Simulation summary

| Compound | Space group | Case | Method | Remark | Result |
|---|---|---|---|---|---|
| B11 TiCu | - | +3% (110) biaxial strain, out-of-plane dimension fixed | optB88-vdW | - | mean density of states in a window of roughly ±0.2 eV centred on EF 0.655 states/eV per atom; mean Fermi speed 3.667 10⁵ m/s; strain-induced change in total energy 22.39 meV/atom; mean biaxial stress (tension positive) 8.038 GPa |
| La₂IrTe | R-3m, No. 166 | - | DFT (PBEsol) | - | mean density of states in a window of roughly ±0.2 eV centred on EF 0.604 states/eV per atom; mean Fermi speed 4.507 10⁵ m/s |
| MnLi₅ | Cmmm, No. 65 | - | HSE06 hybrid DFT | not the ground state; doubtful: it relaxed to a cell whose proportions differ from the given one's by over 8% | mean density of states in a window of roughly ±0.2 eV centred on EF 0.404 states/eV per atom; spin polarization near the Fermi level -12.94 %; largest local magnetic moment (spin contribution) 4.836 μ_B |
| LaSn2 | P-3m1 | on the lattice of SrSn2 | vdW-DF2 | - | mean density of states in a window of roughly ±0.2 eV centred on EF 1.250 states/eV per atom; mean Fermi speed 4.017 10⁵ m/s |
| CuGeP₂ | I-42d, No. 122 | - | WC | - | mean density of states in a window of roughly ±0.2 eV centred on EF 0.489 states/eV per atom |
| Y2InP | R-3m | - | LAK | - | mean density of states in a window of roughly ±0.2 eV centred on EF 0.417 states/eV per atom; mean Fermi speed 5.841 10⁵ m/s |
| Ru₂Al₃ | I4/mmm, No. 139 | uniaxially strained by +2% along [100], zero transverse strain | r2SCAN meta-GGA | - | mean density of states in a window of roughly ±0.2 eV centred on EF 0.245 states/eV per atom; strain-induced change in total energy 5.576 meV/atom; uniaxial tensile stress (negative in compression) 6.505 GPa |
| Pt3Au2 | P-3m1 | - | r2SCAN+rVV10 | - | mean density of states in a window of roughly ±0.2 eV centred on EF 0.897 states/eV per atom |
| MgYAlGe₂ | P3m1, No. 156 | - | DFT (PBEsol) | - | mean density of states in a window of roughly ±0.2 eV centred on EF 0.175 states/eV per atom; ħω_p (directional average) 2.520 eV; Drude plasma frequency for light polarized in the basal plane 2.712 eV; directionally averaged resistivity–mean free path product 42.89 10⁻¹⁶ Ω m²; basal-plane ρλ 35.32 10⁻¹⁶ Ω m² |
| MgTaAu2 | Pmmm | on the lattice of MgTaIr2 | DFT (PBEsol) | - | mean density of states in a window of roughly ±0.2 eV centred on EF 0.612 states/eV per atom; mean Fermi speed 5.027 10⁵ m/s; ħω_p (directional average) 5.928 eV; directionally averaged resistivity–mean free path product 8.698 10⁻¹⁶ Ω m² |
| TiAu4Al | Cmmm | - | HSEsol | - | mean density of states in a window of roughly ±0.2 eV centred on EF 0.162 states/eV per atom; GH 52.61 GPa; Young's modulus (Voigt–Reuss–Hill average) 143.8 GPa; νH 0.366; longitudinal sound speed in the polycrystalline material 4.096 km s⁻¹; vt (polycrystal) 1.882 km s⁻¹ |
| Fe₂Pd₃Zn | P4/mmm, No. 123 | - | r2SCAN+rVV10 | - | mean density of states in a window of roughly ±0.2 eV centred on EF 0.489 states/eV per atom; spin polarization near the Fermi level -54.53 %; largest local magnetic moment (spin contribution) 3.313 μ_B |
| Ba₂N₂H | C2/c, No. 15 | (001) plane strained biaxially by +2% | DFT-LDA | - | mean density of states in a window of roughly ±0.2 eV centred on EF 0.424 states/eV per atom |
| Co₄HfNbSi₄ | Cmmm, No. 65 | [100] axis strained uniaxially by +1.6% | optB86b-vdW | - | mean density of states in a window of roughly ±0.2 eV centred on EF 0.518 states/eV per atom |
| TiIrCoAl | F-43m, No. 216 | - | WC | doubtful: the average over energy may be far from the value at the Fermi level itself, and can even change the other way | mean density of states in a window of roughly ±0.2 eV centred on EF 0.374 states/eV per atom; spin polarization near the Fermi level 78.15 % |
| Li₂Mg | Cmcm, No. 63 | - | HSE06 hybrid DFT | - | mean density of states in a window of roughly ±0.2 eV centred on EF 0.428 states/eV per atom |
| MgSc₂Cd | Fm-3m, No. 225 | - | DFT (PBEsol) | - | mean density of states in a window of roughly ±0.2 eV centred on EF 1.098 states/eV per atom; mean Fermi speed 2.249 10⁵ m/s; ħω_p (directional average) 2.662 eV; directionally averaged resistivity–mean free path product 17.56 10⁻¹⁶ Ω m² |
| Ti₂ZnN | P6₃/mmc, No. 194 | [1-100] axis strained uniaxially by -2.4% | HSE06 hybrid DFT | - | mean density of states in a window of roughly ±0.2 eV centred on EF 0.353 states/eV per atom; strain-induced change in total energy 7.893 meV/atom; uniaxial tensile stress (negative in compression) -8.026 GPa |
| NbWRuC₃ | Amm2, No. 38 | - | LAK | - | mean density of states in a window of roughly ±0.2 eV centred on EF 0.269 states/eV per atom |
| tetragonal SrCuO₂ | - | [100] axis strained uniaxially by +2.25% | mBEEF | - | mean density of states in a window of roughly ±0.2 eV centred on EF 0.182 states/eV per atom; mean Fermi speed 6.702 10⁵ m/s; strain-induced change in total energy 3.410 meV/atom; uniaxial tensile stress (negative in compression) 4.181 GPa |
| TiNiGa | P-62m | - | vdW-DF-cx | - | mean density of states in a window of roughly ±0.2 eV centred on EF 0.666 states/eV per atom |
| Ir₃Zn | I4/mmm, No. 139 | - | HSE06 hybrid DFT | - | mean density of states in a window of roughly ±0.2 eV centred on EF 0.416 states/eV per atom; mean Fermi speed 5.815 10⁵ m/s; GH 143.1 GPa; Young's modulus (Voigt–Reuss–Hill average) 371.6 GPa; elastic stiffness constant C11 437.5 GPa; elastic stiffness constant C12 244.7 GPa |
| RhB₂ | Pmmn, No. 59 | - | rMS-RPBEl | - | mean density of states in a window of roughly ±0.2 eV centred on EF 0.477 states/eV per atom |
| CsCdBi | P4/nmm, No. 129 | shear strain of +3.6% between the [100] and [001] directions | r2SCAN meta-GGA | - | mean density of states in a window of roughly ±0.2 eV centred on EF 0.095 states/eV per atom; strain-induced change in total energy 0.715 meV/atom; τ_shear 0.169 GPa |